{"formula": "tetragonal ZrRh₅Al₄", "sg": "No. 123", "xc": "vdW-DF3-opt1", "N(E) within ~0.2 eV of E_F [states/eV per atom]": 0.356}